Computed values

A surface Hf atom (bonded to 4 O and 2 H, and to Si of the adsorbate; 0.8 Å below the adsorbate-free surface's top heavy atom) beside intact adsorbed SiH4 on bare monoclinic HfO2(001) (coverage 0.95 per nm²) was studied in r²SCAN ΔSCF on r²SCAN+rVV10 geometries (remark: its lab check passed, but had no case like this; the surface is metastable, as it has a lower form; its calibration, in a metal, may not carry over; at best metastable, as a reacted form is lower; a bond of the surface opens; less sure for a transition metal in a compound), where its Hf 4f7/2 binding energy (referenced to the vacuum level of the adsorbate-free surface, calibrated to one measured line) equals 22.03 eV.